{"formula": "amorphous SiO₂ with 4.1 OH per 100 Å² of surface", "case": "HfCl4 adsorbed on a full inhibitor layer of CF3COOH (bound by CF3COOH + OH* → C2O2F3* + H2O; 3.4 per nm²), less one molecule per cell,, slab cell with a surface area of 1.45 nm²", "xc": "transition-state theory on rev-vdW-DF2//r2SCAN+rVV10", "remark": "not checked against measurements; one patch of a glass that a learned potential made; the slab has a lower form; with estimated vibrations", "Arrhenius E_des for intact molecular desorption at 250 °C [eV]": 0.62, "lg(k_des/s⁻¹), molecular desorption, T = 150 °C": 10.4, "lg(k_des/s⁻¹), molecular desorption, T = 250 °C": 11.8, "lg(k_des/s⁻¹), molecular desorption, T = 350 °C": 12.8}